When the gas-phase ligand exchange Sc(MeCp)3 + Al(CH3)3 → Sc(MeCp)2(CH3) + Al(MeCp)(CH3)2 is calculated with PBE0-D3(BJ)//ωB97X-D3(BJ) (remark: not checked against measurements), the enthalpy of the singlet transition state for step 1 of 2 relative to the separated reactants at 298 K is 0.7 kJ/mol.

We ran r2SCAN-D4//ωB97X-D3(BJ) on the gas-phase reaction Ru(EtCp)(dmpd) + SiH(NH2)3 → RuH(EtCp) + Si(NH2)3(CH(C(CH2)(CH3))2) (second reactant: a molecular model of a hydride on nitride; surface modeled: silicon nitride; dmpd: 2,4-dimethylpentadienyl) (remark: not checked against measurements; DFT didn't confirm the whole path; the saddle lies below the separated products; part of the path wasn't followed, so the barrier may be higher) and found that its ΔH‡ (298 K, singlet, vs. separated reactants) is 117.8 kJ/mol.

When the gas-phase oxidative addition Rh(CH2CHCH2)(CO) + H2S → RhH(CH2CHCH2)(SH)(CO) is calculated with PW6B95-D3(BJ)//ωB97X-D3(BJ) (remark: the same calculation in ωB97M-V missed its lab check on activation energies; part of the path wasn't followed, so the barrier may be higher), the ΔH‡ (298 K, singlet, vs. separated reactants) is -78.2 kJ/mol.

When the gas-phase ligand exchange Rh(EtCp)(cod) + AlH3 → RhH(cod) + AlH2(EtCp) (cod: 1,5-cyclooctadiene) is calculated with r2SCAN-D4//ωB97X-D3(BJ) (remark: not checked against measurements; one step's saddle wasn't found in DFT), the enthalpy of the singlet transition state for step 1 of 2 relative to the separated reactants at 298 K is 2.2 kJ/mol.

When the gas-phase reaction between Nb(N(CH3)2)5 and BH3 that forms NbH(N(CH3)2)4 and BH2N(CH3)2 is calculated with PW6B95-D3(BJ)//ωB97X-D3(BJ) (remark: not checked against measurements), the enthalpy of the singlet transition state for step 2 of 2 relative to the separated reactants at 298 K is -119.7 kJ/mol.

When the gas-phase insertion of Rh(acac) into H2S to form RhH(acac)(SH) (acac: acetylacetonate) is calculated with CCSD(T)//ωB97X-D3(BJ) (remark: the same calculation in ωB97M-V missed its lab check on activation energies; a ground state's spin is unsure; its basis overbinds saddles with such heavy atoms, so the barrier is probably too low), the enthalpy of the singlet transition state for step 2 of 2 relative to the separated reactants at 298 K is -136.8 kJ/mol.

When the gas-phase ligand exchange Rh(EtCp)(cod) + Al(CH3)3 → Rh(CH3)(cod) + Al(EtCp)(CH3)2 (cod: 1,5-cyclooctadiene) is calculated with PW6B95-D3(BJ)//ωB97X-D3(BJ) (remark: not checked against measurements), the enthalpy of the singlet transition state for step 1 of 2 relative to the separated reactants at 298 K is 60.8 kJ/mol.

We ran ωB97M-V//ωB97X-D3(BJ) on the metathesis reaction NbI5 + Al(C2H5)3 → Nb(C2H5)I4 + Al(C2H5)2I in the gas phase (remark: not checked against measurements; one step's saddle wasn't found in DFT) and found that its enthalpy of the singlet transition state for step 1 of 2 relative to the separated reactants at 298 K is -29.7 kJ/mol.

We ran ωB97M-V//ωB97X-D3(BJ) on the gas-phase protolysis Pt(CH3)2CpCl + HCl → Pt(CH3)CpCl2 + CH4 (remark: this method missed its lab check on activation energies) and found that its enthalpy of the singlet transition state for step 2 of 2 relative to the separated reactants at 298 K is 134.7 kJ/mol.

We ran ωB97M-V//ωB97X-D3(BJ) on the gas-phase reaction between Ta(N(CH3)2)5 and SiH2Cl2 that forms TaH(N(CH3)2)4 and SiHCl2N(CH3)2 (remark: not checked against measurements) and found that its enthalpy of the singlet transition state for step 2 of 2 relative to the separated reactants at 298 K is 1.0 kJ/mol.

We ran ωB97M-V//ωB97X-D3(BJ) on the gas-phase protolysis MoCp2Cl2 + HI → MoCpCl2I + CpH (remark: this method missed its lab check on activation energies) and found that its enthalpy of the transition state at 298 K relative to the separated reactants for step 1 of 2 on the triplet pathway is 145.1 kJ/mol.

We ran r2SCAN-D4//ωB97X-D3(BJ) on the metathesis reaction PtF6 + SiCl4 → PtClF5 + SiCl3F in the gas phase (remark: not checked against measurements; DFT didn't confirm the whole path; strong spin-orbit coupling is left out) and found that its enthalpy of the transition state at 298 K relative to the separated reactants for step 2 of 2 on the triplet pathway is 6.8 kJ/mol.

When the gas-phase protolysis Pt(CH3)3Cp + HI → Pt(CH3)2CpI + CH4 is calculated with PBE0-D3(BJ)//ωB97X-D3(BJ) (remark: the same calculation in ωB97M-V missed its lab check on activation energies), the enthalpy of the singlet transition state for step 2 of 2 relative to the separated reactants at 298 K is 77.9 kJ/mol.

We ran r2SCAN-D4//ωB97X-D3(BJ) on the gas-phase addition MoO2(acac)2 + BCl3 → MoO(BCl2O)(acac)2Cl (acac: acetylacetonate) (remark: not checked against measurements) and found that its enthalpy of the singlet transition state for step 2 of 2 relative to the separated reactants at 298 K is -33.4 kJ/mol.

When the gas-phase oxidative addition Pt(CH3)2(cod) + SiH2Cl2 → Pt(SiH2Cl)(CH3)2(cod)Cl (cod: 1,5-cyclooctadiene) is calculated with PW6B95-D3(BJ)//ωB97X-D3(BJ) (remark: the same calculation in ωB97M-V missed its lab check on activation energies; part of the path wasn't followed, so the barrier may be higher), the ΔH‡ (298 K, singlet, vs. separated reactants) is 81.0 kJ/mol.

When the gas-phase oxidative addition NbCp(CO)3 + SiH2Cl2 → NbH(SiHCl2)Cp(CO)3 is calculated with PBE0-D3(BJ)//ωB97X-D3(BJ) (remark: the same calculation in ωB97M-V missed its lab check on activation energies), the enthalpy of the singlet transition state for step 2 of 2 relative to the separated reactants at 298 K is -111.8 kJ/mol.

We ran PBE0-D3(BJ)//ωB97X-D3(BJ) on the gas-phase ligand exchange Ru(CH2CHCH2)2(cod) + BH3 → RuH(CH2CHCH2)(cod) + BH2CH2CHCH2 (cod: 1,5-cyclooctadiene) (remark: not checked against measurements; one step's saddle wasn't found in DFT) and found that its enthalpy of the singlet transition state for step 1 of 2 relative to the separated reactants at 298 K is 30.2 kJ/mol.

When the metathesis reaction Ti(CH3)Cl3 + Al(C2H5)3 → Ti(C2H5)Cl3 + Al(C2H5)2(CH3) in the gas phase is calculated with PW6B95-D3(BJ)//ωB97X-D3(BJ) (remark: not checked against measurements), the enthalpy of the singlet transition state for step 1 of 2 relative to the separated reactants at 298 K is -0.1 kJ/mol.

We ran r2SCAN-D4//ωB97X-D3(BJ) (ωB97X-V for some structures) on the metathesis reaction RuCl4 + Al(C2H5)3 → Ru(C2H5)Cl3 + Al(C2H5)2Cl in the gas phase (remark: not checked against measurements; a ground state's spin is unsure; part of the path wasn't followed, so the barrier may be higher) and found that its ΔH‡ (298 K, singlet, vs. separated reactants) is -38.3 kJ/mol.

We ran PBE0-D3(BJ)//ωB97X-D3(BJ) on the protolytic elimination of HCl from W(NH2)2Cl4 + NH3 to form W(NH2)3Cl3 in the gas phase (remark: the same calculation in ωB97M-V missed its lab check on activation energies) and found that its enthalpy of the singlet transition state for step 1 of 2 relative to the separated reactants at 298 K is 14.1 kJ/mol.

We ran PBE0-D3(BJ)//ωB97X-D3(BJ) on the metathesis reaction ZrCl4 + BBr3 → ZrBrCl3 + BBr2Cl in the gas phase (remark: not checked against measurements) and found that its enthalpy of the singlet transition state for step 1 of 2 relative to the separated reactants at 298 K is 5.8 kJ/mol.

We ran PBE0-D3(BJ)//ωB97X-D3(BJ) on the metathesis reaction Co(CH2CHCH2)(CO)3 + BCl3 → CoCl(CO)3 + BCl2CH2CHCH2 in the gas phase (remark: not checked against measurements; part of the path wasn't followed, so the barrier may be higher) and found that its enthalpy of the singlet transition state for step 1 of 2 relative to the separated reactants at 298 K is 69.9 kJ/mol.

When the gas-phase protolysis Ti(NH2)CpCl2 + NH3 → Ti(NH2)2CpCl + HCl is calculated with ωB97M-V//ωB97X-D3(BJ) (remark: this method missed its lab check on activation energies), the enthalpy of the singlet transition state for step 2 of 2 relative to the separated reactants at 298 K is 62.0 kJ/mol.

We ran PBE0-D3(BJ)//ωB97X-D3(BJ) on the gas-phase ligand exchange Cu(acac)2 + Al(C2H5)3 → Cu(C2H5)(acac) + Al(C2H5)2(acac) (acac: acetylacetonate) (remark: not checked against measurements; a far lower saddle may exist) and found that its H(TS) − H(separated reactants) at 298 K, doublet path, step 2 of 2 is -70.0 kJ/mol.

We ran CCSD(T)//ωB97X-D3(BJ) on the gas-phase oxidative addition of HBr to W(CO)5 to form WHBr(CO)5 (remark: the same calculation in ωB97M-V missed its lab check on activation energies; part of the path wasn't followed, so the barrier may be higher; its basis overbinds saddles with such heavy atoms, so the barrier is probably too low) and found that its enthalpy of the singlet transition state for step 2 of 2 relative to the separated reactants at 298 K is -63.5 kJ/mol.

We ran r2SCAN-D4//ωB97X-D3(BJ) on gas-phase ligand exchange between MoF5 and Al(N(CH3)2)3 to form Mo(N(CH3)2)F4 and Al(N(CH3)2)2F (remark: not checked against measurements; a lower saddle may exist) and found that its H(TS) − H(separated reactants) at 298 K, doublet path, step 2 of 2 is -194.2 kJ/mol.

We ran PW6B95-D3(BJ)//ωB97X-D3(BJ) on the formation of Hf(SiF3)F3 from HfF4 and SiF2 via gas-phase insertion (remark: the same calculation in ωB97M-V missed its lab check on activation energies; a lower saddle may exist; part of the path wasn't followed, so the barrier may be higher; a far lower saddle may exist) and found that its enthalpy of the singlet transition state for step 2 of 2 relative to the separated reactants at 298 K is -6.5 kJ/mol.

When the gas-phase ligand exchange Pt(CH3)2(cod) + SiH2Cl2 → PtH(CH3)(cod) + SiHCl2CH3 (cod: 1,5-cyclooctadiene) is calculated with ωB97M-V//ωB97X-D3(BJ) (remark: not checked against measurements; part of the path wasn't followed, so the barrier may be higher), the enthalpy of the singlet transition state for step 1 of 2 relative to the separated reactants at 298 K is 44.5 kJ/mol.

We ran ωB97M-V//ωB97X-D3(BJ) on the gas-phase ligand exchange Hf(N(CH3)2)4 + SiH2Cl2 → Hf(N(CH3)2)3Cl + SiH2ClN(CH3)2 (remark: not checked against measurements; a far lower saddle may exist) and found that its enthalpy of the singlet transition state for step 2 of 2 relative to the separated reactants at 298 K is -51.4 kJ/mol.

We ran ωB97M-V//ωB97X-D3(BJ) on the bimolecular gas-phase O-transfer step from CuI + N2O to CuOI + N2 (remark: this method missed its lab check on activation energies; a far lower saddle may exist) and found that its enthalpy of the transition state at 298 K relative to the separated reactants for step 1 of 2 on the triplet pathway is 195.0 kJ/mol.

We ran PBE0-D3(BJ)//ωB97X-D3(BJ) on the gas-phase protolysis TaI5 + (CH3)2NNH2 → Ta(CH3N(CH3)NH)I4 + HI (remark: the same calculation in ωB97M-V missed its lab check on activation energies) and found that its enthalpy of the singlet transition state for step 2 of 2 relative to the separated reactants at 298 K is -41.9 kJ/mol.

When the metathesis reaction Rh(CH3)F5 + Al(CH3)3 → Rh(CH3)2F4 + Al(CH3)2F in the gas phase is calculated with ωB97M-V//ωB97X-D3(BJ) (remark: not checked against measurements; a species has a lower, rearranged form; a far lower saddle may exist; a species is a high-lying quartet, not what would really form), the relative enthalpy of the transition state at 298 K, quartet path, step 2/2, versus separated reactants is -391.3 kJ/mol.